Ca replacing Al at the 180° (10-10) DW in wurtzite-phase AlN, the zigzag inversion boundary IDB*, charge -1, one defect per 93 Å² of wall
functional: r²SCAN+rVV10
distance from Ca to its nearest bonded neighbour at the lowest-energy domain-wall site: 2.16 angstrom
net atomic charge of Ca from Bader analysis, most stable site at the DW: 1.41 e
min. Ca bond length (preferred domain): 2.18 angstrom
Bader partial charge of the calcium atom in its preferred domain: 1.41 e